- SiO2/Si(001) (model 2), Si atom (bonded to 1 O at 1.62 Å, 1 H at 1.69 Å and 2 Si at 2.34 to 2.38 Å; bonded to the added H; 1.0 Å into the Si from the interface) at interstitial H (charge +1; 1.9 Å into the Si from the interface) in a stack: HSE06 (remark: one small model of the interface) ground-state intrinsic atomic orbital (IAO) charge on the silicon atom 0.82 e